DFT results

| crystal | space group | system | theory | result |
|---|---|---|---|---|
| C15b Laves phase CaMgNi4 | - | - | DFT (r2SCAN) | mean force-constant self-term for Ca 120 N/m; mean force-constant self-term for Mg 72 N/m; mean force-constant self-term for Ni 112 N/m |
| Ba2Ca2BiAsO | I4mm | - | r2SCAN+rVV10 | root-mean-square displacement of Ba along one axis at 298 K 0.107 angstrom; root-mean-square displacement of Ca along one axis at 298 K 0.097 angstrom; root-mean-square displacement of Bi along one axis at 298 K 0.092 angstrom; root-mean-square displacement of As along one axis at 298 K 0.098 angstrom; root-mean-square displacement of O along one axis at 298 K 0.100 angstrom |
| t-Se | - | for T = 300 K | r2SCAN+rVV10 | cubic anharmonic force as a percentage of the harmonic force at classical thermal displacements 20; four-phonon share of heat-carrying phonon scattering in per cent 10; percentage contribution of tunneling to thermal conductivity 2 |
| strontium magnesium tin nitride (SrMg3SnN4) | Cm | - | DFT (r2SCAN) | second-order elastic constant C46 -3.3 GPa |
| BaGaTaO5 | C2/c | electrons | r2SCAN+SOC | Seebeck coefficient at 900 K and a carrier concentration of 1e+18 cm⁻³ -673 μV/K; Seebeck coefficient at 900 K and a carrier concentration of 1e+19 cm⁻³ -476 μV/K; Seebeck coefficient at 900 K and a carrier concentration of 1e+20 cm⁻³ -287 μV/K; Seebeck coefficient at 900 K and a carrier concentration of 1e+21 cm⁻³ -134 μV/K |
| HoAsS | Pnma | at 300 K | DFT (r2SCAN) | Λ_median of heat-carrying phonons 24 nm; median velocity of the phonons responsible for heat conduction 2.2 km/s; median τ of heat-carrying phonons 12 ps |
| AgBSe2 | P-1 | n-type conduction | r2SCAN+SOC | Seebeck coefficient at 300 K and a carrier concentration of 1e+18 cm⁻³ -411 μV/K; Seebeck coefficient at 300 K and a carrier concentration of 1e+19 cm⁻³ -221 μV/K; Seebeck coefficient at 300 K and a carrier concentration of 1e+20 cm⁻³ -82 μV/K; Seebeck coefficient at 300 K and a carrier concentration of 1e+21 cm⁻³ -21 μV/K |
| lanthanum tin telluride (La3SnTe2) | Immm | - | PBEsol+SOC | resistivity temperature coefficient α at 300 K 0.35 % per K; ρ(77 K) 5.6 micro-ohm cm; lowest 8 nm nanowire resistivity among the three axes at 300 K 44 micro-ohm cm; current-weighted average electron MFP ⟨ℓ⟩ at 300 K 9.8 nm; Drude lifetime τ_D at T = 300 K 17 fs; Wiedemann–Franz electronic thermal conductivity at 300 K 25 W m⁻¹ K⁻¹ |
| calcium manganese vanadium oxide (Ca2MnVO7) | Cm | - | r2SCAN+U and HSE06 | second-order elastic constant C44 46.1 GPa; second-order elastic constant C55 44.4 GPa; second-order elastic constant C66 31.1 GPa; second-order elastic constant C15 -5.6 GPa; second-order elastic constant C25 23.5 GPa; second-order elastic constant C35 6.1 GPa |
| titanium oxide (Ti3O) | P-31c | - | DFT (r2SCAN) | NN Ti–O separation 2.11 angstrom |
| manganese niobium oxide (Mn3Nb6O11) | P-3m1 | - | r2SCAN+U and HSE06 | static dielectric constant 13.9 |
| calcium scandium selenide (CaSc2Se4) | P2/m | - | r2SCAN+rVV10 | NN Sc–Se separation 2.66 angstrom; NN Ca–Se separation 2.88 angstrom |